DFT results

zincblende AsGa (F-43m), Pt substitutional on Ga (Pt$_{Ga}$), charge +1, spin 1, about Cs symmetry, nucleus: As with 4 Ga at 2.45 to 2.46 Å, 6.18 Å from the atom with the most spin | DD-PBE0 on HSE06 geometries (remark: the ground state is unsure; sensitive to the k-mesh; the isotropic part lacks core polarization) | Fermi contact hyperfine constant of ⁷⁵As 20.6 MHz | axial component T of the As-75 hyperfine tensor (A∥ = a$_{iso}$ + 2T) 4.31 MHz